Simulation summary

Calculations on thortveitite-type scandium disilicate with HSE06 yield a scattering efficiency of the strongest Raman line above 50 cm⁻¹ in HSE06 of 22.8 10⁻⁹ per cm and steradian, a scattering efficiency of all the Raman lines above 50 cm⁻¹, longitudinal ones aside, in HSE06 of 132.9 10⁻⁹ per cm and steradian, a share of the strongest Raman line in the spectrum's area, in HSE06 of 17 % and a highest vibration at Γ, without the longitudinal shift, in HSE06 of 1163 cm⁻¹.